Calculated properties

Σ3 (111) symmetric tilt grain boundary about the [1-10] axis in CsCl-type NiAl, with an interstitial H, 1.76 solute atoms per nm² by RPBE (remark: not checked against measurements) => most-stable-site segregation energy, bulk NiAl same-site reference, negative when bound -0.60 eV